Simulation summary

GaAs1−xPx (x = 0.75)–Al0.125Ga0.875As0.5P0.5 heterointerface grown on GaAs0.25P0.75(110) by HSE06 with spin–orbit coupling -> electron barrier from the first layer into the second -0.082 eV, hole barrier from the first layer into the second -0.119 eV, computed first layer's gap 2.094 eV, computed second layer's gap 1.892 eV